Computed values

r2SCAN+rVV10 gives triclinic CuC12N4H8Br2 in P-1 a convex hull distance ΔE_hull of 305 meV/atom, a cohesive energy Ec of 5.06 eV per atom and a mass density of 2.29 g/cm³.
r2SCAN+rVV10 predicts that monoclinic Tl4ThTe4 in C2/m has a convex hull distance ΔE_hull of 11 meV/atom, a cohesive energy Ec of 3.58 eV per atom, a mass density of 7.93 g/cm³ and a formation energy with SOC of -0.670 eV per atom.